Calculated properties

formula & space group & system & functional & remark & result \\
\hline
Ba$_3$Sn$_2$O$_7$ & I4/mmm, #139 & - & PBEsol & doubtful & direction-averaged hole mass m$_h$ (harmonic mean) 2.092 m₀ \\
HfPtSi & F-43m & - & rev-vdW-DF2 & - & direction-averaged hole mass m$_h$ (harmonic mean) 0.426 m₀; Hill-averaged shear modulus G$_H$ 66.14 GPa; E$_{Hill}$ 175.4 GPa; elastic stiffness coefficient c$_{11}$ 233.2 GPa; elastic stiffness coefficient c$_{12}$ 135.6 GPa \\
Cs$_2$NaAuCl$_6$ & I4/mmm, #139 & +2.4% biaxial strain in the (110) plane, other dimensions held & PBE & - & direction-averaged hole mass m$_h$ (harmonic mean) 2.627 m₀; energy relative to the unstrained structure 1.808 meV atom⁻¹; mean biaxial stress (tension positive) 0.541 GPa \\
Sb$_2$O$_2$ClBr & - & 2D sheet, +2.4% uniaxial strain in its plane, at right angles to a shortest lattice vector & LDA & - & direction-averaged hole mass m$_h$ (harmonic mean) 0.642 m₀ \\
I-AuBr & I41/amd & - & PBE+D3(BJ) & - & direction-averaged hole mass m$_h$ (harmonic mean) 0.418 m₀ \\
Li2La2Si3O10 & I4/mmm & - & r2SCAN & - & direction-averaged hole mass m$_h$ (harmonic mean) 1.272 m₀ \\
Zr$_2$S$_3$Se & - & 2D sheet, -0.8% biaxial strain in its plane & PBEsol & - & direction-averaged hole mass m$_h$ (harmonic mean) 0.399 m₀; energy relative to the unstrained structure 1.793 meV atom⁻¹; average in-plane stress (tensile positive) -0.935 N/m \\
YInTe$_2$Cl$_2$ & - & 2D sheet, +4.8% biaxial strain in its plane & PBE & - & direction-averaged hole mass m$_h$ (harmonic mean) 0.882 m₀; energy relative to the unstrained structure 21.14 meV atom⁻¹; average in-plane stress (tensile positive) 1.251 N/m \\
TiSn$_2$S$_3$Se$_3$ & P3m1, #156 & - & PBE+D3(BJ) & doubtful: the gap is so narrow that the bands may be inverted & direction-averaged hole mass m$_h$ (harmonic mean) 0.176 m₀ \\
Mn$_5$S$_4$Se & R3m, #160 & on the lattice of Cd5S4Se & PBEsol & doubtful: the gap is so narrow that the bands may be inverted & direction-averaged hole mass m$_h$ (harmonic mean) 0.244 m₀ \\
PbSiCl$_6$ & C2, #5 & +1.2% uniaxial strain along [100] & PBE+D3(BJ) & - & direction-averaged hole mass m$_h$ (harmonic mean) 2.232 m₀; energy relative to the unstrained structure 0.120 meV atom⁻¹; uniaxial stress σ (positive in tension) 0.180 GPa \\
CdZnF4 & - & sheet & PBEsol & doubtful & direction-averaged hole mass m$_h$ (harmonic mean) 2.065 m₀ \\
Hf$_2$ZrTiO$_8$ & Cm, #8 & -3% biaxial strain in the (010) plane & PBE & - & direction-averaged hole mass m$_h$ (harmonic mean) 2.575 m₀ \\
Zn$_5$S$_3$SeTe & Imm2, #44 & -0.5% biaxial strain in the (001) plane & PBEsol & doubtful & direction-averaged hole mass m$_h$ (harmonic mean) 0.460 m₀ \\
Sr$_2$TiGeO$_6$ & Fm$\bar{3}$m, #225 & - & PBE & doubtful & direction-averaged hole mass m$_h$ (harmonic mean) 1.119 m₀ \\
ZrSnS$_4$ & - & 2D sheet & PBEsol & doubtful: the gap is so narrow that the bands may be inverted & direction-averaged hole mass m$_h$ (harmonic mean) 0.331 m₀ \\